Simulation summary

Task: estimate the ωB97M-V/SMD//B3LYP-D4 with no outer waters result for the aqueous conversion of [MoO2(C2O4)(H2O)2] (distorted octahedral, singlet, ligand bound by 2 carboxyl O) to [MoO2(C2HO4)(OH)(H2O)] (octahedral, singlet, ligand bound by 2 carboxyl O, protonated at carboxyl O) (balanced by liquid water; ligand, in any protonation state: oxalate) (remark: not checked against measurements).
Answer: standard Gibbs energy change (ΔG°, 25 °C) -8.0 kJ mol⁻¹

Task: estimate the r²SCAN-D4/SMD//B3LYP-D4 with no outer waters result for the aqueous conversion of [Hf(C6H5O2)(OH)(H2O)5]²⁺ (dodecahedral, singlet, ligand bound by 1 phenolic O and 1 phenolic OH, protonated at coordinated phenolic O) to [Hf(C6H4O2)(H2O)6]²⁺ (dodecahedral, singlet, ligand bound by 2 phenolic O) (balanced by liquid water; ligand, in any protonation state: catecholate) (remark: not checked against measurements).
Answer: standard Gibbs energy change (ΔG°, 25 °C) -13.7 kJ mol⁻¹

Task: estimate the LC-ωPBE-D3(BJ)/SMD//B3LYP-D4 with no outer waters result for the aqueous conversion of [Zr(C2H4NO2)(OH)3(H2O)] (distorted octahedral, singlet, ligand bound by 1 O on N and 1 carbonyl O, protonated at amide N) to [Zr(C2H4NO2)(OH)3] (trigonal bipyramidal, singlet, ligand bound by 1 O on N and 1 carbonyl O, protonated at amide N) (balanced by liquid water; ligand, in any protonation state: acetohydroxamate) (remark: not checked against measurements).
Answer: standard Gibbs energy change (ΔG°, 25 °C) 11.7 kJ mol⁻¹

Task: estimate the LC-ωPBE-D3(BJ)/SMD//B3LYP-D4 with no outer waters result for the aqueous conversion of [Zn(HO2)3(H2O)2]⁻ (trigonal bipyramidal, singlet, ligand bound by 3 O, protonated at O ×3) to [Zn(HO2)2(H2O2)(OH)]⁻ (tetrahedral, singlet, ligand bound by 2 O and 1 OH, protonated at O ×3 and coordinated O) (balanced by liquid water; ligand, in any protonation state: peroxide) (remark: not checked against measurements).
Answer: standard Gibbs energy change (ΔG°, 25 °C) -12.9 kJ mol⁻¹